SrScBi (I4/mmm)
functional: r²SCAN+rVV10
sizes of spin moments (with spin-orbit coupling, Sc): 0.58 μB
net spin moment (with spin-orbit coupling): 0.88 μB per formula unit

tetragonal Cs2PaBr5Cl (I4mm)
functional: r²SCAN+rVV10
sizes of spin moments (with spin-orbit coupling, Pa): 0.86 μB
net spin moment (with spin-orbit coupling): 0.94 μB per formula unit

Ba2MnReO6 (Fm-3m)
functional: r²SCAN+U
sizes of spin moments (with spin-orbit coupling, Mn): 4.20 μB
sizes of spin moments (with spin-orbit coupling, Re): 0.38 μB
net spin moment (with spin-orbit coupling): 4.03 μB per formula unit

MgHfCu2 (P4/mmm)
functional: r²SCAN
sizes of spin moments (with spin-orbit coupling, Hf): 0.15 μB
net spin moment (with spin-orbit coupling): 0.33 μB per formula unit